- diamond cubic Si (space group Fd-3m, #227), gold interstitial (Au_i): r²SCAN shortest Au–Si separation, defect charge +1 2.41 Å, shortest Au–Si separation, defect charge 0 2.42 Å
- ordered Ge0.25Si0.75 (space group P-4m2, #115), gold incorporated on the germanium sublattice (AuGe), an ordered alloy: r²SCAN shortest Au–Si separation, defect charge 0 2.40 Å, Au dopant offset from the lattice site at q = 0 0.02 Å